Within a fit to the RPA's screening (on r²SCAN's bands), Cs2SnI4 (Cmce, No. 64) is found to have an inverse range of the screening of 1.02 Å⁻¹.
Within r²SCAN, TiNbSn2 (R-3m) is found to have a net magnetic moment of 0.00 μB per atom.
Ge3MoN4 (P-6m2) was studied in r²SCAN, where its volume equals 14.3 Å³ per atom.
Within r²SCAN+U, La5Cr5O14 (Pmc21, No. 26) is found to have a density of 6.67 g/cm³ and an energy above competing phases of 49 meV/atom.
Within r²SCAN+rVV10, CoTi2Te5 (Cmcm) is found to have a net magnetic moment of 0.00 μB per atom.
Within HSE, SrCa2BiN3 (C2/m, No. 12) is found to have a largest atomic moment of 0.27 μB and a magnetisation of 0.00 T.
InSnBSe5 (P3, No. 143) was studied in r²SCAN+rVV10, where its density equals 5.58 g/cm³ and its energy above competing phases equals 39 meV/atom.
Within HSE, BaMgTe2 (I-42d, No. 122) is found to have a computed band gap of 2.58 eV.
CaFeN2 (P21/c, No. 14) was studied in r²SCAN, where its formation energy equals -0.59 eV per atom.
Within r²SCAN, Ti3Co2GeC3 (P4/mmm, No. 123) is found to have a net magnetic moment of 0.00 μB per atom.
Within r²SCAN, chromium(II) hydride (CrH2) (I4/mmm, No. 139) is found to have a net magnetic moment of 0.00 μB per atom.
tricalcium dinitride (Ca3N2) (R32, No. 155) was studied in r²SCAN (remark: without LO-TO splitting), where its highest zone-center phonon frequency equals 393 cm⁻¹.
Bi2GeS5 (P-1, No. 2) was studied in r²SCAN+rVV10, where its density equals 5.26 g/cm³, its energy above competing phases equals 70 meV/atom and its cohesive energy equals 3.43 eV/atom.
Within r²SCAN, Ba5CAs2 (I4/m) is found to have a volume of 37.2 Å³ per atom.
Within r²SCAN, Rh2PdSi3 (P212121, No. 19) is found to have a volume of 14.1 Å³ per atom.
The (0 0 1) facet of LuCr2Ga4 (I4/mmm, No. 139) was studied in r²SCAN, where its surface energy equals 1.11 J/m².
dibismuth triselenide (Bi2Se3) (C2/m, No. 12) (spin polarisation off) was studied in r²SCAN+D4, where its density equals 7.18 g/cm³ and its states at Fermi level equals 0.052 per eV per atom. In experiments on Bi2Se3 (hexagonal, R-3m), the density is 7.5 g/cm³ (298 K).
YMnB2 (Pnma) was studied in r²SCAN, where its density equals 5.51 g/cm³, its energy above competing phases equals 46 meV/atom, its cohesive energy equals 5.40 eV/atom and its states at Fermi level equals 0.08 per eV per atom.
The (0 1 0) facet of Th2Fe2In (Cmmm, No. 65) was studied in r²SCAN, where its surface energy equals 1.09 J/m².
Within r²SCAN+rVV10, Si2CO6 (Cmcm) is found to have a formation energy of -2.47 eV per atom.
niobium trisulphide-HP (P21/m, No. 11) was studied in PBEsol+DMFT at 600 K with a fixed double counting, where its magnetic ions' share of the states at the poorer edge of the gap by DMFT, taken as 0 if there is no gap or a wide band sets it equals 0.00 %.
Within r²SCAN+DMFT at 600 K with a fixed double counting, W3MnSi8 (P4/mmm, No. 123) (double counting: fixed, bands: r2scan, kelvin: 600) is found to have a magnetic ions' share of the states at the poorer edge of the gap by DMFT, taken as 0 if there is no gap or a wide band sets it of 0.00 %.
Sr2CoSe4 (Pbcm, No. 57) was studied in r²SCAN, where its volume equals 26.0 Å³ per atom.
Ti3Mn3Si2As (P-62m, No. 189) was studied in r²SCAN, where its shear modulus equals 88 GPa and its Young's modulus equals 213 GPa.